- hexagonal Li2O2 (P63/mmc): derived from our DFT code (r²SCAN) and from the RPA on the volume (on r²SCAN's orbitals) shrinkage by the RPA -0.9 %
- Zr3Ni4Sb4 (I-42m): derived from our DFT code (r²SCAN) and from the RPA on the volume (on r²SCAN's orbitals) shrinkage by the RPA 0.4 %
- LiRh (P-6m2): derived from ABINIT (r²SCAN) and from the RPA on the volume (on r²SCAN's orbitals) shrinkage by the RPA -0.2 %